Simulation summary

CuTlO (I$\bar{4}$m2, No. 119) was studied in r2SCAN meta-GGA, where its V/N equals 19.0 A^3/atom.

PtTe (R-3m) was studied in DFT (PBEsol), where its ξ$_{0}$ (clean limit) equals 2086 nm, its electron–phonon coupling constant times mean square phonon energy equals 69 meV², its London magnetic penetration depth of the defect-free crystal equals 38 nm and its logarithmic average phonon frequency ω$_{log}$ equals 9.2 meV.